Simulation summary

According to HSE06@PBE, Ba2HfZrO6 [P4/mmm, tetragonal] has a calculated Eg of 5.17 eV.